DFT results

Nb2Ta2Sr5O15 (P-3m1) / GGA-PBE / harmonic average of the effective mass of holes over crystal directions 1.436 mₑ